* GaAl5N6 [P31m]: DFT (PBE) theoretical Eg 3.6 eV
* In5GaSe6 [Cm], sheet, 1 layer: HSE06@PBE (remark: doubtful) electron affinity (EA) 4.0 eV
* TaSn₂S₃Se₃, substitutional arsenic impurity at the sulfur site (site 1 of 3) in a sheet, substitution level 1/9: r2SCAN meta-GGA ΔE_sub 1.6 eV
* trirutile MgTa₂O₆ (001), 13.9 Å thick film: PET-MAD-S 1.6 (machine-learned potential) surface formation energy 2.3 J m⁻²
* AgCuAl₂ (112̄0) [P6̄m2], 4.3 Å thick film: DFT (PBE) (remark: doubtful: it includes the strain energy of another functional's geometry) surface formation energy 1.1 J m⁻²
* CsRbCu₂Hf₂N₄ [I4̄2m]: DFT (PBE) ρ 6.451 g cm⁻³, average nearest-neighbor distance 2.298 Å, a-axis lattice constant 5.369 Å, unit-cell edge length c 13.54 Å, average nearest-neighbor distance around Rb (CN = 6) 3.148 Å, average nearest-neighbor distance around Cs (CN = 6) 3.198 Å
* Ga₂TeSe [R3m]: PET-MAD-S 1.6+D3(BJ) (machine-learned potential) average volume per atom 27 Å³/atom
* MgSnN₂ (112̄0) [P6̄m2], 3.7 Å thick film: DFT (PBE) electron affinity (EA) 4.5 eV
* TiTaCo₈Cu₂ [R3m]: MACE-MPA-0 (machine-learned potential) formation energy from the elements -0.1 eV per atom
* AgBiAsI (112̄0) [R3m], 12.5 Å thick film: DFT (PBE) (remark: doubtful: the cells may differ in a second way, such as a distortion that only some of them made, so their differences needn't come from the stated change) average nearest-neighbor distance 2.717 Å, extent of the slab's atomic coordinates along the surface normal 13.49 Å, minimum atomic pair distance r_min 2.504 Å
* Pt₂GeSi [Pmn2₁]: DFT (PBE) formation energy from the elements -0.6 eV per atom
* BaCaMo2O8 [I-4]: DFT (PBEsol) ρ 4.706 g cm⁻³, average nearest-neighbor distance 1.909 Å, a-axis lattice constant 5.415 Å, unit-cell edge length c 11.97 Å, average nearest-neighbor distance around Mo (CN = 4) 1.775 Å
* InAlN₂ [Cm], substitutional silicon impurity at the nitrogen site (site 2 of 6), substitution level 1/18: DFT (PBE) a-axis lattice constant 11.30 Å, b-axis lattice constant 3.384 Å, unit-cell edge length c 9.556 Å, average distance from the dopant site to its 4 nearest neighbors 2.363 Å, volumetric strain based on volume per atom 4.679 %
* RuAl₂ (110) [I4/mmm], 13.4 Å thick film: r2SCAN meta-GGA surface formation energy 1.9 J m⁻²
* InGaNAs (112̄0) [R3m], 3.7 Å thick film: DFT (PBE) (remark: doubtful: the cell's symmetry or starting geometry may have kept it from a lower structure) electron affinity (EA) 4.0 eV
* rutile-type MnF₂, substitutional iron impurity at the manganese site, substitution level 1/8: r2SCAN meta-GGA a-axis lattice constant 4.844 Å, unit-cell edge length c 3.296 Å, average distance from the dopant site to its 6 nearest neighbors 2.083 Å, volumetric strain based on volume per atom -1.022 %
* TiW2ReS8 [Pmm2]: PBE+D3(BJ) theoretical Eg 0.0 eV
* Cd2SSe [P3m1]: PET-OMat-S+D3(BJ) (machine-learned potential) single-crystal elastic constant C44 12.83 GPa, Poisson's ratio (Voigt–Reuss–Hill average) 0.375, aggregate compressional wave velocity VP 3.750 km s⁻¹, transverse sound velocity vt of the polycrystalline aggregate 1.677 km s⁻¹, θD from elastic constants 187.9 K
* LiInAg₆O₄ [R3̄m]: MACE-MPA-0 (machine-learned potential) formation energy from the elements -0.4 eV per atom
* Sn₃SiGeC₃ [P3m1], two-dimensional (2D) nanosheet, 1L: revPBE density of states at the Fermi energy 0.196 states/eV per atom
* KCl, (110) film, about 11 Å thick: DFT (PBE) a-axis lattice constant 4.492 Å, b-axis lattice constant 6.352 Å, average nearest-neighbor distance 3.110 Å, thickness d from the bottommost to the topmost atom 8.939 Å
* 4H-Ag, neutral vacancy (site 1 of 2), 36-atom simulation cell, with respect to the elemental phases: DFT (PBEsol) (remark: doubtful) formation enthalpy 1.0 eV
* Li₂NbBiO₆ (112̄0) [R3̄], 10.5 Å thick film: HSE06@PBE theoretical Eg 2.2 eV
* tetragonal rutile SnO₂, neutral oxygen vacancy, 24-site supercell, μ_Sn at the Sn-rich limit: DFT (PBEsol) formation enthalpy 1.5 eV